LaInPO (R-3m, rhombohedral), (0001) surface, O-terminated, with La beneath, from the bulk band edges
functional: HSE06
ionization potential (IP): 3.66 eV

Ba2CaSnS4 (P2/m, monoclinic), (0 0 1) surface, terminated by half a plane of BaSn, with S beneath, from the bulk band edges
functional: r2SCAN+rVV10
E_vac − E_CBM: 1.24 eV